DFT results

ordered Ba1.5Sr0.5Cu in C2/m
functional: r2SCAN+rVV10
N(E_F): 0.82 per eV per atom

Zr4CuGe in P4/mcc
functional: r²SCAN
N(E_F): 1.09 per eV per atom

Ca2Pd2Ge in Fdd2
functional: r²SCAN
N(E_F): 0.23 per eV per atom

Sr2RhC2 in P-3m1
functional: r²SCAN
N(E_F): 0.56 per eV per atom

BaCaPt2Sn4 in Amm2
functional: r²SCAN
N(E_F): 0.34 per eV per atom

Ca5Mg2Al in Pbam
functional: r²SCAN
N(E_F): 0.74 per eV per atom

TiNb2Pt in P4_2/mmc
functional: r²SCAN
N(E_F): 0.62 per eV per atom

AgAu8Ga6 in R-3
functional: r²SCAN
N(E_F): 0.27 per eV per atom

Rb3CdPb4 in Pmmn
functional: r²SCAN
N(E_F): 0.32 per eV per atom

MgPd5Pt6 in Immm
functional: r²SCAN
N(E_F): 1.49 per eV per atom

Mn2O3F in C2
functional: r2SCAN+U
N(E_F): 0.081 per eV per atom

La2Pd3Zn4Sn in P-4m2
functional: r²SCAN
N(E_F): 0.56 per eV per atom